First-principles data

r²SCAN predicts that tetragonal Y4ZnSe3(100) surface (I4/mmm) has a surface energy of 0.7 J/m².